Formula	Symmetry	System	Theory	Remark	Result
low-density amorphous InGaZnO4 (4.75 g/cm³)	-	O atom (bonded to 1 Ga and 2 Zn; 2.69 Å from the defect) at an O vacancy with one H 4.3 Å away (charge +1; as H on metal; the missing O was bonded to 2 In and 1 Ga; the metals nearest to the vacant site are Ga at 1.9 Å, In at 2.4 Å, In at 2.9 Å, Zn at 3.3 Å and Zn at 4.0 Å)	HSE06 on r2SCAN geometries	such values missed their lab check; a learned potential made the glass	¹⁷O QCC (C_Q) -4.30 MHz
gaseous WH(SiCl3)Cp2	-	-	ωB97X-D3(BJ)	-	total dipole moment 7.06 D
x = 1.75 composition of a-SiOₓ modeled by Si40O70	-	one triplet O2 molecule	transition-state theory on PBE0-D3(BJ) on r2SCAN+rVV10 geometries	not checked against measurements; the glass is a bond-switching model; the search can miss sites where the gas takes an electron or reacts; may hold only below about 10^5 Pa; uncertain by an order of magnitude or more; a real film may be far more permeable	5-cell median of log₁₀ permeability at 25 °C in the dilute limit, with permeability in mol·m/(m²·s·Pa) -31.5
zirconium disilicide	#63	vacancy-mediated migration of Cu, substitutional on the Zr site, bound to V_Zr, lattice parameters c < a < b, chemical-potential bounds set by elemental phases or spontaneous vacancies, no competing compounds	r2SCAN	this method missed its lab check; diffusion in real samples may be far faster	Q with thermal equilibrium vacancies (Zr-rich limit) 6.43 eV; Q with thermal equilibrium vacancies (Si-rich limit) 4.84 eV
OH-terminated α-cristobalite SiO2(101) with 4.9 single Si-OH groups per nm²	-	band of the O-H stretch of weakly hydrogen-bonded OH bonded to Si (the higher in wavenumber of 2 such; 2 modes per cell) at the reacting site before the step O-SiMe3* + AlMe3 → O-AlMe2* + SiMe4 (earlier: SiMe3(NMe2) binds at O-H and loses NMe2 as HNMe2), 1.6 nm² per periodic cell	PBEsol	not checked against measurements	out-of-plane IR intensity per cell 0.4 km/mol
(2×1)-reconstructed Si0.5Ge0.5(100) with each dimer atom capped by a single Cl	-	O atom (in OH; bonded to H, and to Si of the surface) of reacted H2O2 (split into 2 × OH (on Si)), adsorbed at an areal density of 0.82/nm²	PBEsol ΔSCF on r2SCAN+rVV10 geometries	one random arrangement of the alloy; other products may be lower	O 1s core ionization energy (relative to the vacuum level of the surface with no adsorbate, calibrated using one experimental peak) 537.83 eV
product complex of the gas-phase silylation Ni(dmap)2 + Si2H6 → Ni(SiH3)(dmap) + SiH3OCH(CH2N(CH3)2)(CH3)	-	singlet; dmap: 1-dimethylamino-2-propoxide	ωB97X-V	spin-contaminated	r(O–Si) for the extra bond linking the two reactants 2.05 Å; MBO(O–Si) for the additional bond between reactants 1 and 2 0.44; Hirshfeld fragment charge (first reactant) 0.30 e; absolute net spin population of the first-reactant fragment 0.03
m-HfO2(001) between two Ti3AlC(001) contacts	-	O atom (bonded to 3 Hf at 2.01 to 2.22 Å; 2.5 Å from the defect's centre; 4.9 Å into the monoclinic HfO2(001) from the electrode's outer plane) at F on O's site (2.7 Å into the monoclinic HfO2(001) from the electrode's outer plane) in a stack	r2SCAN ΔSCF	atoms' shifts narrowly missed their lab check; one small model of the interface; atoms move off their sites; the stack's own moments are left out; the oxide's binding energies are probably too high	Fermi-level-referenced O 1s binding energy (calibrated with one measured line) 531.34 eV
reaction of HF with Ga(OH)2(H2O)–AsH2 (model compound for GaAs) that cleaves the Ga–As linkage in aqueous solution	-	extra explicit waters: 4, etchant: 1 M, path: new group binds to the metal first	r2SCAN-D4/SMD//B3LYP-D4	this method missed its lab check; includes the metal's uptake of water; the metal may hold too few waters	G(reactant complex) − G(separated reactants) at 25 °C -18.2 kJ/mol; free energy of the Ga–F bond-forming transition state TS1 relative to the isolated reactants at 25 °C 12.8 kJ/mol; G_rel of the 1st intermediate (intact bond, new metal-bound group other than H2O, T = 25 °C, referenced to separated reactants) -38.8 kJ/mol; ΔG‡(TS2, H transfer) measured from the separated reactants at 25 °C 30.9 kJ/mol; free energy of intermediate 2, with the bond unbroken and a new non-aqua ligand on the metal centre, relative to the isolated reactants at 25 °C -6.7 kJ/mol; free energy of the product complex with respect to the isolated reactants at 25 °C -19.6 kJ/mol
CHCHCCHC* dissociation to CHCHCCC* + H* on the CoSi2(110) surface exposing both Co and Si	-	-	harmonic transition-state theory on RPBE//rev-vdW-DF2	-	log10 of the forward rate constant in s⁻¹ at 200 °C 1.9; log10 of the forward rate constant in s⁻¹ at 300 °C 3.9; log10 of the forward rate constant in s⁻¹ at 400 °C 5.3; log10 of the reverse rate coefficient in s⁻¹ per surface site at 300 °C, for unit coverages of the reacting species 7.5
4H-silicon carbide	#186	Ca substituting for C (Ca_C), 4H polytype, hexagonal C site, charge state +2, Ca relaxed off-center, free-carrier scattering neglected, defect concentration 1×10²⁰ cm⁻³	HSE06 (partly with r2SCAN force constants) + T-matrix and Boltzmann transport	the same calculation in r2SCAN missed its lab check on dopants that give free carriers; the defect's scattering is probably a little low; may not be converged in the phonon mesh; rough, as its electronic state depends on the k-points	κL (⊥ c, 300 K) 153 W m⁻¹ K⁻¹; c-axis lattice thermal conductivity κL at 300 K 138 W m⁻¹ K⁻¹
elementary step Rh(CH2CHCH2)(CO)2* → Rh(CO)2* + CH2CHCH2* on the Al/Rh termination of RhAl(110) in the presence of 15.8 preadsorbed Rh atoms/nm²	-	slab cell with a surface area of 1.01 nm²	harmonic transition-state theory on optB88-vdW//rev-vdW-DF2	the same calculation in rev-vdW-DF2 missed its lab check on clean surfaces' barriers; it may split as it lands; the saddle is mainly another motion than the bond's breaking; may be too fast, as any rise to the separated fragments isn't counted	log10 of the forward rate constant in s⁻¹ at 200 °C -0.6; log10 of the forward rate constant in s⁻¹ at 300 °C 1.7; log10 of the forward rate constant in s⁻¹ at 400 °C 3.3
C	Fd-3m	Al on C's site next to O on C's site, charge -1, Cs symmetry, atom: the defect's O, with 2 C and 1 Al as neighbours	RPBE at r2SCAN's lattice	-	Einstein wavenumber ν̃_E in the stiffest direction with the remaining atoms held fixed 943 1/cm
MoP	P-6m2	O migration by the interstitial mechanism	PBEsol on rescaled r2SCAN geometries	not checked against measurements	3D migration energy barrier Em without zero-point correction 2.25 eV; Em for 3D diffusion (incl. r2SCAN ZPE) 2.23 eV
H-terminated InN(0001)-(2×2) with N adatoms	-	reaction NH2(g) + H* → NH3(g) (abstraction by a radical) at a surface N adatom, in-plane supercell area 1.30 nm²	r2SCAN+rVV10	-	d(N–H) at the TS (bond formed) 1.20 Å; TS bond length of the N–H bond that is cleaved 1.40 Å; lower bound on the size of the imaginary frequency along the reaction coordinate at the TS 756 1/cm
Cl/GaAs(110) with 3.0 Cl atoms nm⁻² adsorbed on the originally clean surface	-	1.35 nm² slab cell	r2SCAN+rVV10	a rebuilt layer, which a real surface needn't reach; this method missed its lab check on level shifts	valence-band maximum (VBM) of the upper half-slab on the absolute vacuum scale -6.04 eV; lowest unoccupied state in the upper half of the slab, referenced to the vacuum level -4.85 eV
uncovered (110) face of tantalum	-	Si atom (in ClSi; bonded to Cl, and to 4 Ta of the surface) of reacted SiHCl3 (split into ClSi (on Ta), H (on Ta) and 2 × Cl (on Ta)), adsorbed at an areal density of 0.81/nm²	r2SCAN+rVV10	other products may be lower	silicon–chlorine bond length 2.07 Å; minimum adsorbate–substrate bond length d(Si–Ta) 2.48 Å; d_max(Si–Ta_surf) 2.82 Å; height h above the top non-H atom of the adsorbate-free slab 1.8 Å
cadmium selenide	#186	wurtzite-type, stretched along [2-1-10] with transverse and shear stresses relaxed to zero	r2SCAN	-	smallest cadmium–selenium separation at maximum stress between atoms that were neighbours at zero strain 2.64 Å; d_max(Cd–Se) at peak stress over pairs that are neighbors at zero strain 2.82 Å
non-crystalline GeSe2	-	one H2 molecule, at one cell's bottleneck, in a ring of 10 Ge and 10 Se atoms, centred 2.5 Å from the nearest atom of the undisturbed glass, closest contact H to Se 2.54 Å, at the transition state	r2SCAN+rVV10	a learned potential made the glass	highest harmonic frequency of the guest (host atoms fixed) 4280 1/cm; harmonic wavenumber ν̃ of the 2nd highest guest mode in a rigid glass matrix 520 1/cm; harmonic vibrational frequency of the guest's 3rd highest mode with the glass atoms frozen 350 1/cm; 4th highest harmonic vibrational wavenumber of the guest in the rigid glass 280 1/cm; 5th highest harmonic vibrational wavenumber of the guest in the rigid glass 220 1/cm
amorphous In-Ga oxide (In:Ga = 2:1)	-	O atom (bonded to 1 In and 2 Ga; 3.01 Å from the defect) at interstitial H (charge -1; as a hydroxyl; nearest metals Ga at 2.4 Å, In at 2.7 Å, In at 2.8 Å, Ga at 2.8 Å and In at 3.0 Å)	HSE06 on r2SCAN geometries	such values missed their lab check; a learned potential made the glass; it may ionize in a larger cell; metals trap two of the electrons, and in HSE06 such forms are almost never as stable as charge +1	¹⁷O QCC (C_Q) 5.35 MHz
Al,P-codoped polar orthorhombic HfO2 (Pca2₁) with 3.12% Al and 3.12% P on the cation sites	-	fully relaxed, one Hf30AlPO64 SQS, uniform switching through the tetragonal P4_2/nmc structure	HSE06 on r2SCAN+rVV10 geometries	not checked against measurements; a more distorted form of the stress-free polar phase is lower; the tetragonal structure is distorted	polarization reversal barrier 52.9 meV per formula unit
unsupported 6-cation-layer (111) slab cleaved from ferroelectric o-ZrO2 (Pca21)	-	Ps ∥ c, OH⁻-covered positive face and H⁺-covered negative face (1 each), 2 Al on Zr and 1 V_O per 46 Å² cell, dopants in the surface cation layer under the H⁺	r2SCAN+rVV10	not checked against measurements; includes a lasting rearrangement of the host	dissolution energy of α-Al₂O₃ in the host, with monoclinic ZrO2 expelled 0.716 eV per Al
substitutional Rh impurity at a lattice site 4.2 Å beneath the (0001) surface of Ru	-	-	RPBE on rescaled rev-vdW-DF2 geometries	the same calculation in rev-vdW-DF2 missed its lab check on pure metals	Rh-for-Ru substitution energy vs. solid rhodium and ruthenium -0.04 eV
gas-phase ion-pair formation e⁻ + Ru(CO)(tBu-dad) → Ru(CO)⁺ + tBu-dad⁻ + e⁻	-	tBu-dad: 1,4-di-tert-butyl-1,4-diazabutadiene	r2SCAN-D4//ωB97X-D3(BJ)	not checked against measurements; a ground state's spin is unsure	thermochemical reaction threshold ΔE(0 K) 10.43 eV
bare Ge(111), with adatoms and rest atoms (2×2)	-	etch step CH2F2(g) → CH2F (on 1 Ge) + F (on 1 Ge) (CH2F2 breaking its C-F bond), 1.66 nm² cell	r2SCAN+rVV10	not checked against measurements	adsorption energy E_ads before reaction (negative = exothermic) -0.21 eV; reaction energy ΔEr (product relative to isolated reactants) -1.50 eV
Mo3Si	Pm-3n	dissolved Y, rich limits set by the pure elements or spontaneous vacancies, ignoring other compounds	RPBE on r2SCAN geometries	the same calculation in r2SCAN missed its lab check	equilibrium activation energy for diffusion by the Mo vacancy mechanism, relative to its most stable site (Mo-rich limit) 4.50 eV; Q (V_Mo mechanism, equilibrium, Si-rich, from the most stable site) 4.09 eV
amorphous Hf2Si2O5N2	-	reaction Si-O + H2 → Si-H + H-O of one molecule with one Si-O bond, at one 1.59 Å bond picked as typical, with the attacked Si bonded to 2 O and 2 N, and the leaving O to 1 Si and 1 Hf at an angle of 171° to the bond	PBE0-D3(BJ) on r2SCAN+rVV10 geometries	not checked against measurements; a learned potential made the glass; the search is unsure in glasses with a metal	pre-reactive complex energy relative to the separated reactants (free molecule and empty glass) -0.31 eV
a shorted capacitor of wurtzite ZnO (0001) between N-ended ZrN(111) electrodes	-	8 cation planes thick, rock-salt ZrN strained to fit the film, abrupt single-domain model	r2SCAN+rVV10	not checked against measurements	out-of-plane lattice strain in the center of the film relative to bulk under the same in-plane strain -0.5 %; average out-of-plane polar displacement of cations relative to anions in the bulk 0.63 Å
the reaction CO* → C* + O* on Al/Co-terminated CoAl(110) precovered with 6.6 O per nm²	-	0.91 nm² cell	harmonic transition-state theory on RPBE//rev-vdW-DF2	any barrier to entering the layer is left out	log10 of the reactive sticking coefficient at 300 °C, neglecting site blocking by the layer -4.4
niobium trialuminide	#139	vacancy-mediated migration of La, substituting for Al, as a complex with a vacant Al site	optB86b-vdW on r2SCAN geometries	the same calculation in r2SCAN missed its lab check	Q at fixed vacancy concentration 1.32 eV
CC(O)O on Ir(100)	-	-	RPBE//rev-vdW-DF2	the same calculation in rev-vdW-DF2 missed its lab check	E_f [CH4(g)/H2O(g)/H2(g) reference] 4.02 eV
unpassivated (110) face of rutile-structured TiO2	-	ordered monolayer of the thiol C2H6S (R-SH → RS* + H*, R = ethyl, H* on a surface anion), 2.61 molecules per square nanometre, with 1 in the computational cell	rev-vdW-DF2	this kind of calculation missed its lab check; sensitive to the slab's thickness; protons moved, so the layer isn't quite the equation's product	molecular layer thickness, taken as the vertical distance from the uncoated surface's top atom to the layer's top atom, H not counted 2.5 Å